Computed values

formula & symmetry & method & formation energy from the elements [eV atom⁻¹] & expt. \\
\hline
rhombohedral sodium metaniobate & R3c & r²SCAN & -2.74 & NaNbO3 (Pbcm): formation enthalpy = -1315.9 kJ/mol (298 K) \\